Simulation summary

Y2C3N6 (C2/m, #12), +2.4% biaxial strain parallel to (001) by DD-r2SCANH → calculated direct gap E_g,dir 4.605 eV
Ti3Au2In (P4/mmm), at 16 GPa by DFT-LDA → N(E) within ~0.2 eV of E_F 1.068 states/eV per atom